First-principles data

Formula & Space group & Method & Remark & Result \\
\hline
hafnium indium carbide (Hf$_2$InC) & R3m & r²SCAN & - & volume-normalised absorption cross-section of a small spherical particle in water over 400–700 nm 14 μm²/μm³; volume-normalised absorption cross-section of a small spherical particle in water over 700–1350 nm 6.5 μm²/μm³ \\
FrFeS$_2$ & C2/c & r2SCAN+rVV10 & - & S quadrupolar coupling magnitude 7.85 MHz; maximum sulfur nuclear quadrupole resonance (NQR) frequency 3.94 MHz \\
BaCuBS$_3$ & C2/m & r²SCAN & - & volume per atom 22.1 A^3/atom \\
Mg$_2$ZrNi & P4mm & r²SCAN & - & interband ε$_2$ at 3 eV 17; interband ε$_2$ at 5 eV 5.7 \\
WOTe$_7$Cl$_5$ & Pcca & r2SCAN+rVV10 & - & 5d-projected electron count per W site in the occupied bands 3.6; W 5d-band center vs. VBM (occupied states) -4.77 eV; 2p-projected electron count per O site in the occupied bands 4.7; O 2p-band center vs. VBM (occupied states) -5.58 eV; 5s-projected electron count per Te site in the occupied bands 1.9; Te 5s-band center vs. VBM (occupied states) -11.38 eV \\
Mn5NiRh4 & P4/mmm & r²SCAN & - & computed band gap 0.00 eV \\
LaZrSb & I4/mmm & r2SCAN+rVV10 & - & magnitude of the spin contribution to the lanthanum magnetic moment in the presence of SOC 0.21 μ_B \\
Rb$_2$SnI$_2$Br$_4$ & I4/mmm & r2SCAN+rVV10 & - & shortest Sn–Br distance 2.63 Å; shortest Sn–I distance 2.83 Å; shortest Rb–I distance 3.84 Å \\
Tl₂AcBiS₄ & P2/m, #10 & HSE & - & computed band gap 1.28 eV \\
Sn6AsTe3S2 & C2/m & r2SCAN+rVV10 & - & hyperbolic bandwidth 0.00 eV; average interband dielectric loss factor ε″ over the 800–2500 nm band 21 \\
Sc6Rh2Zn & Immm & r²SCAN & - & Re(ε) at 633 nm -3.9; imaginary part of the dielectric function at 633 nm 20 \\
MgZr$_5$In$_6$ & C2/m & r²SCAN & - & Fermi-level DOS projected onto Zr 4d orbitals (per eV per Zr atom) 0.90; Fermi-level DOS projected onto In 5s orbitals (per eV per In atom) 0.023; Fermi-level DOS projected onto In 5p orbitals (per eV per In atom) 0.16 \\
Ca$_2$CrTaO$_6$ & C2/m & r2SCAN+U shifted to the HSE06 gap & - & RI (long-wavelength limit) 2.07; ε$_∞$ 4.28; RI at 589 nm 2.12; Δn(λ → ∞) 0.019; 589 nm birefringence 0.019; ν$_d$ 32 \\
C$_5$H$_3$ClN$_2$O$_2$ & P2$_1$/c & r2SCAN with spin–orbit coupling & - & r2SCAN+SOC band gap 2.76 eV \\
Mg$_8$Pd$_2$Au & Immm & r²SCAN & - & reflectivity (450 nm) 67 %; reflectivity (550 nm) 62 %; reflectivity (633 nm) 72 %; reflectivity (650 nm) 76 % \\
C$_{16}$H$_{16}$N$_2$O$_4$ & P$\bar{1}$ & r2SCAN+rVV10 & - & ΔE(VB1–VB2) 0.00 eV \\
Rb$_3$Ac$_3$ThSe$_8$ & R$\bar{3}$m & r2SCAN+rVV10 & - & electric field gradient (EFG) V$_{zz}$ at thorium nuclei 11.6 ×10²¹ V/m²; asymmetry parameter of the electric field gradient at Th 0.00; Th quadrupolar coupling magnitude 871 MHz; maximum thorium nuclear quadrupole resonance (NQR) frequency 261 MHz \\
ZrMoN & P4/nmm & r²SCAN & metallic, and in good metals electrons carry most of the heat & carrier thermal conductivity at 300 K according to the Wiedemann–Franz law 38 W/(m·K); K/G 1.77; compressional wave velocity 7.38 km/s; S-wave velocity V$_S$ 4.19 km/s; mean sound speed 4.65 km/s; Debye temp. 583 K; theoretical minimum κ$_L$ 1.5 W/(m·K) \\
NiCu$_2$Au & I$\bar{4}$m2 & r²SCAN & - & formation enthalpy 0.03 eV atom⁻¹ \\
CaGe$_4$O$_9$ & C2 & HSE & - & computed band gap 5.17 eV \\
CaPb5Te6 & C2/m & r2SCAN+rVV10 & - & 6s-projected electron count per Pb site in the occupied bands 1.9; Pb 6s-band center vs. VBM (occupied states) -7.46 eV; 6p-projected electron count per Pb site in the occupied bands 1.8; 5s-projected electron count per Te site in the occupied bands 1.8; Te 5s-band center vs. VBM (occupied states) -10.54 eV; 5p-projected electron count per Te site in the occupied bands 4.6 \\
La$_2$Ru$_2$Ga$_2$B & C2/m & r²SCAN & - & Re(ε) at 633 nm 4.2; imaginary part of the dielectric function at 633 nm 17 \\
BaYZn4 & P6/mmm & r²SCAN & - & reflectivity (450 nm) 40 %; reflectivity (550 nm) 47 %; reflectivity (633 nm) 52 %; reflectivity (650 nm) 55 % \\
Sn$_2$SeS$_3$ & Pm & r2SCAN+rVV10 & - & electron band mass 0.52 m_e \\